Calculated properties

revPBE run on rock-salt YSb in Fm-3m, (001) surface, 6.1 Å film (remark: doubtful) finished: N(E) within ~0.2 eV of EF = 0.089 states/eV per atom
WC run on TaW2(10-10) in P-3m1, film 15.8 angstroms in thickness finished: N(E) within ~0.2 eV of EF = 0.698 states/eV per atom
PBEsol run on Pt2GeSi in Pmc21 finished: N(E) within ~0.2 eV of EF = 0.231 states/eV per atom
PBE run on Mg in R-3m, (0001) surface, 5.2 Å film (remark: doubtful) finished: N(E) within ~0.2 eV of EF = 0.566 states/eV per atom
LDA run on NbSe2 in P63/mmc, ultrathin sheet, 1-layer slab finished: N(E) within ~0.2 eV of EF = 0.697 states/eV per atom
r2SCAN run on MoWNb(11-20) in P3m1, film 4.5 angstroms in thickness finished: N(E) within ~0.2 eV of EF = 1.040 states/eV per atom
PBEsol run on Pd, (311)-oriented film, approximately 10 Å thick, with Cu on the outermost Pd sites finished: N(E) within ~0.2 eV of EF = 1.661 states/eV per atom
LDA run on NiTiSi2(100) in Pmn21, film 5.7 angstroms in thickness finished: N(E) within ~0.2 eV of EF = 0.724 states/eV per atom
LDA run on ZrSSe in P63mc (remark: doubtful) finished: N(E) within ~0.2 eV of EF = 0.210 states/eV per atom
vdW-DF-C09 run on Ni3In2Bi2 in C2/m, (001) surface, 5.1 Å film finished: N(E) within ~0.2 eV of EF = 0.618 states/eV per atom
PBEsol run on L12 Pt3Mn(111), film 6.8 angstroms in thickness finished: N(E) within ~0.2 eV of EF = 1.074 states/eV per atom, spin polarisation near the Fermi level = -4.42 %, highest spin moment of any atom = 4.423 Bohr magnetons
PBE run on Al2NbTi3C2(11-20) in P3m1, film 4.6 angstroms in thickness finished: N(E) within ~0.2 eV of EF = 0.786 states/eV per atom
RPBE+SOC run on Zr, (10-11)-oriented film, approximately 10 Å thick, with Y on the outermost Zr sites finished: N(E) within ~0.2 eV of EF = 1.327 states/eV per atom
optB88-vdW run on 1T-TiSe2 in P-3m1, sheet, 2 layers finished: N(E) within ~0.2 eV of EF = 0.245 states/eV per atom
PBE run on NbSnPtS6 in Cm, sheet, 2 layers finished: N(E) within ~0.2 eV of EF = 0.363 states/eV per atom
WC run on rock-salt ZrN(110), film 9.6 angstroms in thickness finished: N(E) within ~0.2 eV of EF = 0.343 states/eV per atom
r2SCAN run on TiCrC2 in R-3m, (11-20) surface, 7.3 Å film (remark: doubtful) finished: N(E) within ~0.2 eV of EF = 0.535 states/eV per atom
revPBE+D3(BJ) run on Mg3Au in P63/mmc finished: N(E) within ~0.2 eV of EF = 0.291 states/eV per atom
r2SCAN run on L10 FeNi(110) in P4/mmm, film 7.0 angstroms in thickness finished: N(E) within ~0.2 eV of EF = 0.908 states/eV per atom, spin polarisation near the Fermi level = -69.94 %, highest spin moment of any atom = 3.113 Bohr magnetons
PBE run on 1T-TiLiS2(10-10) in P-3m1, film 5.9 angstroms in thickness finished: N(E) within ~0.2 eV of EF = 0.769 states/eV per atom
WC run on NbTi3N4(11-20) in R-3m, film 4.5 angstroms in thickness finished: N(E) within ~0.2 eV of EF = 0.613 states/eV per atom
PBEsol run on HfZrRu2Sb2 in R3m, (11-20) surface, 8.8 Å film finished: N(E) within ~0.2 eV of EF = 0.841 states/eV per atom
LDA run on ScRu, (110) film, about 9 Å thick, with Zr for the outermost Sc (remark: doubtful: the average over energy may be far from the value at the Fermi level itself, and can even change the other way) finished: N(E) within ~0.2 eV of EF = 1.006 states/eV per atom
PBE run on BiSn(100) in I-4m2, film 18.6 angstroms in thickness finished: N(E) within ~0.2 eV of EF = 0.506 states/eV per atom
PBEsol run on CrCoSi2(001) in P21, film 9.0 angstroms in thickness finished: N(E) within ~0.2 eV of EF = 0.633 states/eV per atom, spin polarisation near the Fermi level = -32.03 %, highest spin moment of any atom = 2.449 Bohr magnetons
revPBE run on NiO in Fm-3m, (001) surface, 6.3 Å film (remark: not the ground state) finished: N(E) within ~0.2 eV of EF = 0.760 states/eV per atom, highest spin moment of any atom = 1.382 Bohr magnetons
vdW-DF2 run on rock-salt HfC in Fm-3m, (001) surface, 11.5 Å film finished: N(E) within ~0.2 eV of EF = 0.148 states/eV per atom
PBE run on δ′-Ti2N(001), film 4.4 angstroms in thickness finished: N(E) within ~0.2 eV of EF = 0.585 states/eV per atom
optB86b-vdW run on NiSi2P3 in Imm2, (100) surface, 10.5 Å film finished: N(E) within ~0.2 eV of EF = 0.447 states/eV per atom
LDA run on TaHfSe2Te2 in Pm, ultrathin sheet, 1-layer slab finished: N(E) within ~0.2 eV of EF = 0.505 states/eV per atom
r2SCAN run on SnNiCu2(001) in Cmcm, film 6.5 angstroms in thickness (remark: doubtful) finished: N(E) within ~0.2 eV of EF = 0.578 states/eV per atom
r2SCAN run on CuSn, (10-10)-oriented film, approximately 7 Å thick, with Al on the outermost Sn sites finished: N(E) within ~0.2 eV of EF = 0.418 states/eV per atom